First-principles data

zincblende BP, Cr-for-B substitution, charge +1, 2 unpaired electrons | DFT (PBEsol) (remark: from a small supercell, whose images affect the defect strongly) | d_Cr–P (4 nearest P): 2.18 Å | Cr–P bond-stretching stiffness for each of the 4 P atoms closest to Cr: 14.3 eV/Å²